an α-In2Se3-type monolayer of AlGaTe3 (Te-Al-Te-Ga-Te from the bottom), relaxed from a polar start, fourfold metal below and sixfold above by DFT (LDA) (remark: not checked against measurements; rough, as the gap is nearly or fully closed; the polar form is unstable; another form is lower than the polar one) => thickness t between the top and bottom planes of atoms 6.87 angstrom, z of the middle anion minus the mean metal z 0.413 angstrom, out-of-plane dipole moment per unit area P_2D (positive upward) -8.02 pC/m, electric potential of the vacuum above relative to the vacuum below -0.906 V
an NbOI2-type monolayer of NbOFCl (F above, Cl below), relaxed from a polar start by r2SCAN+rVV10 (remark: not checked against measurements; another form is lower than the polar one) => thickness t between the top and bottom planes of atoms 3.50 angstrom, in-plane polarization P_2D 115 pC/m, electric potential of the vacuum above relative to the vacuum below -0.976 V, metal-ion effective charge averaged over its polar off-centering 10.0 e